Simulation summary

crystal, symmetry, case, theory, remark, result
W2MoSi6, C222, -, revTPSS, -, calculated gap between filled and empty levels 0.000 eV
GeSiO4, "Pc, monoclinic", "gallium substitutional on silicon (Ga_Si), substituted fraction x = 1/4", PBE, "doubtful: the run may have ended in a false, metastable or unconverged electronic or spin state", net spin moment of the cell 0.414 μB; largest spin moment on one atom 0.122 μB
Rh, Fm-3m, "(111) surface, 4.4 Å film", WC, -, density of states within about 0.2 eV of the Fermi level 1.851 states/eV per atom
RhCo intermetallic, "P-6m2, hexagonal", "palladium substitutional on cobalt (Pd_Co), 8.33% Pd doping", PBE, -, density of states within about 0.4 eV of the Fermi level 1.175 states/eV per atom; spin polarisation near the Fermi level -21.56 %; net spin moment of the cell 29.17 μB; largest spin moment on one atom 2.006 μB
In2GaPAs2, "Imm2, orthorhombic", "neutral arsenic vacancy (V_As) (next to 2 Ga and 2 In), 30 atoms per supercell", r2SCAN+D3(BJ), "doubtful: the moment doesn't fit the electron count, so bands are partly filled on this k-mesh", net spin moment of the cell 0.897 μB; largest spin moment on one atom 0.064 μB
HfTa2Ge2Si4(001) surface, "C222, orthorhombic", 20.1 Å slab, PET-OMat-S (machine-learned potential), -, surface energy 2.05 J/m2
SnSi9, Cm, "neutral Sn-on-Si antisite (site 9 of 9), 30-atom cell, Si-rich", LDA, doubtful: it includes the strain energy of another functional's geometry, formation energy -0.56 eV
HfNb2CN2(010) surface, "Imm2, orthorhombic", 8.8 Å slab, PET-OMat-S (machine-learned potential), -, surface energy 1.24 J/m2
ZrSn2GeSi2N8, "Pm, monoclinic", -, mBJ, doubtful, hole mass (harmonic mean over directions) 1.841 m_e
tantalum niobium phosphide TaNbP2, "Imm2, orthorhombic", "(100) slab, 8.3 Å slab", PBEsol, -, work function 4.67 eV
MgRuSn4 intermetallic, "I4/mcm, tetragonal", "neutral ruthenium vacancy (V_Ru), 24-atom supercell, elemental reference states", PBEsol, -, formation energy 2.18 eV
InN, -, "(11-20) film, about 7 Å thick", SCAN, -, electron affinity 4.90 eV
tantalum tungsten sulfide TaWS4, "P-6m2, hexagonal", "vanadium substitutional on tantalum, +1% biaxial strain in the (0001) plane, 1/4 doping", PBE+D3(BJ), -, lattice constant a 3.260 Å; lattice constant c 11.95 Å; mean distance from the doped site to its 6 nearest neighbours 2.397 Å; change in volume per atom -0.486 %
B2 CoGa, Pm-3m, "(110) surface, 10.2 Å film", MS2, -, density of states within about 0.2 eV of the Fermi level 0.530 states/eV per atom
Ni2Au3Al3, P4mm, "(110) surface, 4.6 Å film", r2SCAN, -, work function 4.68 eV
TaNb3C2N2, "Pmm2, orthorhombic", -, LDA, -, density of states within about 0.4 eV of the Fermi level 0.539 states/eV per atom